## H2 Rh1 Y2 (#139)
r2SCAN results
phonon-limited resistivity at 300 K along the best direction in r2SCAN: 10.02 μΩ cm
ratio of the highest to the lowest resistivity by direction in r2SCAN: 1.71
phonon-limited resistivity at 77 K by Ziman's formula in r2SCAN: 1.91 μΩ cm
rise of the phonon-limited resistivity with temperature at 300 K in r2SCAN: 0.388 % per K
Drude lifetime of the electrons at 300 K: 22.0 fs
plasma energy in r2SCAN: 4.37 eV